A sodium dopant on an aluminum site (NaAl) in wurtzite aluminum nitride (net charge -2 e) was studied in HSE, where its distance from Na to N (the 3 nearest N) equals 2.15 Å, its stretching force constant between Na and N (the 3 nearest N) equals 5.6 eV/Å², its distance from Na to N (the 4th nearest N) equals 2.20 Å and its stretching force constant between Na and N (the 4th nearest N) equals 4.3 eV/Å².